DFT results

- orthorhombic Cs2Pt3Te4 (space group Fmmm, orthorhombic): PBEsol ΔE_f -0.60 eV per atom
- MgPd2Cu (space group Fm-3m): r2SCAN+D3(BJ)-ATM ΔE_f -0.48 eV per atom